DFT results

Task: estimate the optPBE-vdW result for intermetallic NbV$_4$Ni (F-43m).
Answer: V/N 14.3 Å^3/atom

Q: What does PET-OMAD-S (machine-learned potential) give for Hf3TiRh4Si4 (Cm)?
A: The V/N is 15.1 Å^3/atom.